DFT results

ScAg2Zn (P4mm)
functional: PET-OMAD-S (machine-learned potential)
C44: 54.86 GPa
ν (Hill average): 0.350

Hf2RuPdBi2 (I-42d)
functional: PET-OMat-S (machine-learned potential)
shear modulus (VRH average): 46.03 GPa
aggregate Young's modulus Y (VRH): 121.7 GPa
C11: 172.6 GPa
C12: 84.40 GPa
C13: 82.88 GPa
C33: 177.7 GPa

NaBi2TaO6 (R3)
functional: r²SCAN
lattice parameter a: 5.821 Å
c: 14.64 Å

GdCu2O4 (I41/a)
functional: PBEsol
lattice parameter a: 5.662 Å
c: 9.575 Å

Ru2ZnAl3 (P4/mmm), Mg substituting for Zn, 1 in 4
functional: AM05
average DOS within approximately ±0.4 eV of the Fermi level: 0.341 states/eV per atom

Cs2BaSn2Te4 (C2/m), neutral vacant tellurium site (VTe) (7-fold site), 27-atom cell
functional: PBEsol
theoretical largest eigenvalue gap in the neighborhood of the Fermi level: 0.603 eV
theoretical occupied-unoccupied gap: 0.603 eV

CdHgS2 (P-4m2)
functional: HSE06
theoretical VBM–CBM gap: 1.1 eV

AlB2PAs2 (Imm2), neutral boron antisite on the arsenic site (BAs), 30-atom cell
functional: HSE06
theoretical largest eigenvalue gap in the neighborhood of the Fermi level: 0.914 eV
theoretical occupied-unoccupied gap: 0.000 eV